DFT results

Sr2Ni2In3Sn3 (C2) / AM05 (remark: doubtful: it includes the strain energy of another functional's geometry) / SrNiSn3–SrNiIn3 mixing energy (I4mm endmembers as reference) -15.56 meV atom⁻¹